According to r²SCAN, La2YGa2 (P4/mbm) has a density of 5.86 g cm⁻³, an E_coh per atom of 4.11 eV per atom and a D(EF) of 1.015 per eV per atom.

According to r2SCAN+rVV10, trigonal Cs2TiF6 (P-3m1) has a density of 4.44 g cm⁻³, an E_hull (compound itself excluded from the hull) of -54 meV atom⁻¹ and an E_coh per atom of 4.91 eV per atom. Experiment gives it a density of 4.1 g/cm³.